At the GGA-PBE level, Se substituting for C (next to 2 Ta and 4 W) in TaW3C4 in Pmm2 (1 in 16) shows a near-Fermi-level density of states (DOS, window half-width ≈ 0.4 eV) of 0.249 states/eV per atom.